PBEsol ΔSCF on r²SCAN+rVV10 geometries run on adsorbate-free Ir(111), Cl atom (bonded to P; one of 3 alike) of intact adsorbed PCl3, areal coverage of 0.98 per square nanometer (remark: not checked against measurements; at best metastable, as a reacted form is lower) finished: Cl 2p3/2 binding energy shift relative to Cl bonded to P in gas-phase PCl₃ (work function of the adsorbate-free surface added) = -1.60 eV